CuPd<sub>4</sub>V<sub>2</sub> (space group Immm, no. 71) was studied in r2SCAN, where its bulk modulus equals 174 GPa.
Within r2SCAN, BeFe<sub>8</sub>B<sub>15</sub> (space group P1, no. 1) is found to have a bulk modulus of 312 GPa.
Within r2SCAN, Co<sub>2</sub>YLuC<sub>2</sub> (space group Pmmm, no. 47) is found to have a bulk modulus of 140 GPa.
MnGaAs2 (space group I-42d) was studied in r2SCAN, where its bulk modulus equals 64 GPa.
Within r2SCAN, NiFeTi<sub>2</sub> (space group Fm-3m, no. 225) (nonmagnetic calculation) is found to have a bulk modulus of 189 GPa.
Cs8CrO5(N3)3F (space group P1) was studied in r2SCAN+rVV10, where its bulk modulus equals 16 GPa.
Th2Fe2In (space group Cmmm) was studied in r2SCAN, where its bulk modulus equals 74 GPa.
Within r2SCAN, LuRbSb<sub>2</sub>O<sub>7</sub> (space group Imma, no. 74) is found to have a bulk modulus of 159 GPa.
Within r2SCAN, Ga<sub>2</sub>Sc<sub>3</sub>LiH<sub>4</sub> (space group P4/mmm, no. 123) is found to have a bulk modulus of 80 GPa.
Zr3O5Se (space group R-3m) was studied in r2SCAN+rVV10, where its bulk modulus equals 96 GPa.
Cr<sub>5</sub>Te<sub>6</sub> (space group P-31m, no. 162) was studied in r2SCAN, where its bulk modulus equals 58 GPa.
Within PBEsol, Sr<sub>7</sub>LaGe<sub>2</sub>V<sub>6</sub>O<sub>24</sub> (space group R-3m, no. 166) is found to have a bulk modulus of 194 GPa.
Within r2SCAN, GaCoMn<sub>2</sub>Y<sub>2</sub> (space group C2/m, no. 12) is found to have a bulk modulus of 76 GPa.
Within r2SCAN, Zn<sub>3</sub>Ir<sub>4</sub>RhMg<sub>2</sub>Y<sub>2</sub> (space group Pm, no. 6) is found to have a bulk modulus of 153 GPa.
MnLiSe<sub>2</sub> (space group Fd-3m, no. 227) was studied in r2SCAN, where its bulk modulus equals 52 GPa.
MnV<sub>8</sub>Hf<sub>3</sub> (space group P-4m2, no. 115) was studied in PBEsol, where its bulk modulus equals 154 GPa.